Computed values

tetragonal Al2ZnFe [P4/mmm, No. 123]
functional: DFT (r2SCAN)
states at the Fermi level per eV per atom of its element (Fe 3d): 0.45
states at the Fermi level per eV per atom of its element (Zn 3d): 0.010
states at the Fermi level per eV per atom of its element (Al 3p): 0.14